Y3AsSe2 (No. 71), (010)-oriented surface
functional: r²SCAN
surface energy: 0.64 J/m^2

SrY2Se4 (No. 62)
functional: HSE
calculated minimum direct band gap: 2.21 eV

LiSrN (P42/mmc)
functional: rev-vdW-DF2
net spin moment: 0.00 μB per atom

orthorhombic dicobalt phosphide
functional: r²SCAN
crystallographic density D_x: 7.75 g/cm^3
energy relative to competing phases: 50 meV atom⁻¹
atomization energy per atom: 4.69 eV atom⁻¹
total density of states (TDOS) at E_F: 0.25 per eV per atom
expt.: density 7.55 g/cm³ (theoretical density)

IrAl2Si2 (No. 12)
functional: GGA-PBEsol
frequency shift per unit pressure of the highest Gamma-point phonon: 5.29 cm⁻¹ per GPa
Gruneisen parameter of the highest-frequency Gamma-point phonon: 1.76
Raman pressure coefficient ∂ω/∂p (highest-frequency Raman line): 5.29 cm⁻¹ per GPa
minimum Grüneisen parameter of zone-center modes above 50 cm⁻¹: 0.05
bulk modulus under hydrostatic pressure: 144 GPa
highest Γ-point phonon frequency without LO–TO splitting: 434 cm-1

Sr2Ir2Ge (C2/c)
functional: r²SCAN
formation energy per atom: -0.56 eV atom⁻¹

CsBaNbS4 (No. 11)
functional: r²SCAN
volume per atom: 34.0 Å3/atom

VSb3O7 (No. 2), (01-2)-oriented surface
functional: GGA-PBEsol
surface energy: 0.31 J/m^2

Sc2Zr2N3 (C2/m)
functional: r2SCAN with the coupling to phonons
r2SCAN electronic specific heat coefficient γ, including any spin-orbit correction: 6.45 mJ/(mol K²)

SrAg2Au4 (No. 139), (211)-oriented surface
functional: r²SCAN
surface energy: 0.82 J/m^2

YScAl2C2O2 (R-3m)
functional: r²SCAN
net spin moment: 0.00 μB per atom

BeZnSi2P4 (No. 121), wavelength: 940, thickness: 600, diameter: 5, bias: 1.2, gap: HSE06, bands: hse06
functional: a photodiode's simulation (drift-diffusion, with HSE06's gap and carriers and r2SCAN's spectrum)
QE at 940 nm: 0.00 %
efficiency-bandwidth product: 0.00 GHz

Ga4SnSb2Se (I-42m), (102) surface
functional: r²SCAN
surface energy: 0.55 J/m^2

CuMg4O5 (No. 139)
functional: r²SCAN
crystallographic density D_x: 4.30 g/cm^3
energy relative to competing phases: 38 meV atom⁻¹
atomization energy per atom: 4.99 eV atom⁻¹
total density of states (TDOS) at E_F: 0.09 per eV per atom

Au2ZnAl (No. 99)
functional: r2SCAN, intrinsic part, bands filled at 300 K
SHC for spin along the spin-current direction (r2SCAN): 135 ħ/e S/cm
spin Hall conductivity (r2SCAN): 67 ħ/e S/cm

ordered In1.5Ga0.5O3 (No. 148), (21-34)-oriented surface
functional: r2SCAN+rVV10
surface energy: 1.52 J/m^2